Calculated properties

Ga₂FeY₈(110) surface (space group C2/m), 9.5 Å film by r2SCAN → nearest-neighbor distance averaged over all atoms 2.817 Å, extent of the slab's atomic coordinates along the surface normal 9.053 Å, shortest interatomic distance 2.584 Å
Cr2Te2BrI (space group Pmm2) by r²SCAN+D3(BJ) → mean density of states in a window of roughly ±0.2 eV centred on EF 0.184 states/eV per atom, spin polarization ratio near the Fermi energy 67.39 %, highest spin moment of any atom 3.249 Bohr magnetons
Al3BAs2P2 (space group Cm) by GFN1-xTB (tight binding) → mean atomic volume 19.1 Å3/atom
Sn₄AuCo(101) surface (space group P4/mmm), 7.4 Å film by PBEsol → workfunction 4.25 eV
InTeS (space group P21/c), (110) surface, 8.4 Å film by PBEsol → workfunction 4.91 eV
TiTa₂Ba₃O₉ (space group P-3m1), neutral Ti_{Ta}, 45-atom cell, from the pure elements by PET-MAD-S 1.6 (machine-learned potential) → formation energy E_f -1.48 eV
VTi₂WC₄ (space group R-3m), Zr_{W}, 1 in 4 by r2SCAN → mean density of states in a window of roughly ±0.4 eV centred on EF 0.361 states/eV per atom
PtCoRuTa (space group Pmmm), Ni_{Co}, 1 in 8 by PBEsol → length of lattice vector a 3.727 Å, cell parameter along the b axis 3.759 Å, c-axis length 3.927 Å, mean dopant-site bond length (CN = 12) 2.699 Å, relative variation of the volume per atom 0.113 %
ZrNiAl-type SnPdLa by HSE06 (remark: doubtful: it includes the strain energy of another functional's geometry) → formation energy from the elements -1.10 eV atom⁻¹
MoCrAs₂(010) surface (space group Pmc2₁), 6.2 Å film by v2-sregTM → mean density of states in a window of roughly ±0.2 eV centred on EF 0.707 states/eV per atom
Al₄AgNi₃(110) surface (space group P4/mmm), 10.2 Å film by HSE06 → calculated band-gap energy 0.00 eV
IrGe₂ (space group Fm-3m), neutral V_{Ir}, 24-atom cell by LDA → mean density of states in a window of roughly ±0.4 eV centred on EF 0.467 states/eV per atom
orthorhombic cadmium diphosphide, B_{P} (site 2 of 2), 1 in 16 by r2SCAN → substitution energy 1.94 eV
Y2VAsO8 (space group I-4m2), (100) surface, 7.1 Å film by r2SCAN → calculated minimum vertical band gap 3.840 eV
V₃Se₄(110) surface (space group C2/m), 6.4 Å film by PET-OMat-S (machine-learned potential) (remark: not the ground state) → γ_surf 0.67 J m-2
Pt2NiTe6 (space group P-31m) by SevenNet-0 (machine-learned potential) → formation energy from the elements -0.39 eV atom⁻¹
Ag₂AuMg₃ (space group P-3m1), neutral V_{Ag} (site 1 of 3), 36-atom cell, from the pure elements by PBEsol → formation energy E_f 0.45 eV
Al₃Ir(001) surface (space group Cmcm), 8.4 Å film by MS-B86bl → workfunction 4.19 eV
Cu₂MnGe (space group Cmcm) by SevenNet-0 (machine-learned potential) → incompressibility 104 GPa
pseudowollastonite-type strontium metasilicate, Co_{Si} (site 2 of 2), 1 in 6 by PBEsol → calculated max. energy gap near EF 2.152 eV, calculated gap between the highest occupied and lowest unoccupied levels 0.686 eV
Zn₅MgO₆ (space group C2/m), neutral V_{O} (next to 6 Zn), 36-atom cell by HSE06 → calculated max. energy gap near EF 2.303 eV, calculated gap between the highest occupied and lowest unoccupied levels 2.303 eV
RuTa₃Se₈ (space group Cm), I_{Se} (site 2 of 4), 1 in 16 by rVV10 (remark: doubtful: it relaxed to a cell whose proportions differ from the given one's by over 8%) → substitution energy 0.00 eV
ordered Ba₀.₂₅Ca₀.₇₅Se (space group P4/mmm) by HSE06 → calculated minimum vertical band gap 2.839 eV, harmonic average of the effective mass of holes over crystal directions 0.426 m0
CoRuTa₂Si₂ (space group R-3m) by r2SCAN → mean density of states in a window of roughly ±0.4 eV centred on EF 0.650 states/eV per atom
rock-salt lead telluride(110) surface, 6.8 Å film by PBEsol → γ_surf 0.51 J m-2
Cu₄Ni₄Rh (space group I4/mmm) by HSE06 (remark: doubtful: the run may have ended in a false, metastable or unconverged electronic or spin state) → magnetic moment 0.38 μB/atom
ordered MoS₁.₂₅Se₀.₅Te₀.₂₅ (space group Pm) by rVV10 → lowest zone-centre optic mode frequency (negative when imaginary) 74.66 cm⁻¹
Cu₄Ru₂La₃(001) surface (space group C2/m), 8.0 Å film by optB86b-vdW (remark: doubtful: it includes the strain energy of another functional's geometry) → γ_surf 1.19 J m-2
ordered Cd₀.₈Zn₀.₂O(11-20) surface (space group R3m), 3.5 Å film by PBEsol → electron affinity χ 4.27 eV
TlLi₂I₃ (space group P-4m2), neutral V_{I} (4-fold site), 48-atom cell, from the pure elements by PBEsol → formation energy E_f 3.57 eV
AgAu₂Nb (space group R3m) by r2SCAN → formation energy from the elements -0.03 eV atom⁻¹
Pb7S2Se3Te2 (space group P-1), neutral Te-on-Se antisite (site 2 of 2), 28-atom cell, from the pure elements by HSE06 (remark: doubtful: it includes the strain energy of another functional's geometry) → formation energy E_f 0.43 eV